Calculated properties

BTe in P-3m1 by rev-vdW-DF2 => median photon energy hν for optical transitions 4.376 eV
HfTa<sub>2</sub>Cu<sub>3</sub>Zn<sub>6</sub> in Cmm2, no. 35 by r2SCAN => electronic density of states near the Fermi level (within about 0.4 eV) 0.435 states/eV per atom
K2NaP in P63/mmc by PBEsol => hole effective mass (harmonic mean over directions) 0.959 m0, Hill-averaged shear modulus G<sub>H</sub> 12.00 GPa, Young's modulus (Voigt–Reuss–Hill average) 29.77 GPa, C<sub>11</sub> 38.94 GPa, C<sub>12</sub> 12.89 GPa
Al<sub>8</sub>P<sub>4</sub>As<sub>3</sub>Sb in P3m1, no. 156 by HSE06 => calculated band-gap energy 0.94 eV